First-principles data

Task: estimate the harmonic transition-state theory on rev-vdW-DF2 result for *HCOO → *HCO + *O over Ir(100) (remark: this method missed its lab check on barriers).
Answer: log10 k_fwd (s⁻¹) at 200 °C 5.3, log10 k_fwd (s⁻¹) at 300 °C 6.5, log10 k_fwd (s⁻¹) at 400 °C 7.3 and common logarithm of the rate constant of the back reaction in s⁻¹ per site, at 300 °C and unit coverages 7.2

Task: estimate the harmonic transition-state theory on RPBE//rev-vdW-DF2 result for the reaction Rh(EtCp)(cod)* → Rh(cyclo[CH2CH2CHCHCH2CHCHCH])(EtCp)* + H* on Rh(111) precovered with 1.3 (EtCp) per nm² (1.57 nm² cell, cod: 1,5-cyclooctadiene) (remark: may be too fast, as any rise to the separated fragments isn't counted; the reactant is unbound in this method, so this means little).
Answer: log10 k_fwd (s⁻¹) at 200 °C 0.9, log10 k_fwd (s⁻¹) at 300 °C 2.9 and log10 k_fwd (s⁻¹) at 400 °C 4.4

Q: What does harmonic transition-state theory on r2SCAN+rVV10//rev-vdW-DF2 give for RuO(C6H6)* → RuO* + C6H6* on Ru(0001) (remark: the same calculation in rev-vdW-DF2 missed its lab check on barriers; an adsorbate's ring lies on the surface, and has nearly left its metal)?
A: The log10 k_fwd (s⁻¹) at 200 °C is 9.9, the log10 k_fwd (s⁻¹) at 300 °C is 10.4 and the log10 k_fwd (s⁻¹) at 400 °C is 10.8.